C at an interstitial site near the interface between (0001)-oriented 4H-SiC and its Al2O3 overlayer, 0.5 Å into the amorphous Al2O3 from interface 2, the C face, (000-1), of 4H-SiC against Al2O3, bonded to 1 C + 3 Si at charge +2, bonded to 2 Al + 1 C + 1 Si at charge -4, Fermi level at the VBM of 4H-SiC, against graphite by HISS (remark: one site in one model; includes a wider rearrangement of the stack; its depth differs with its charge; not checked against measurements) -> formation energy of the +2 charge state -0.43 eV, formation energy of the +1 charge state 0.96 eV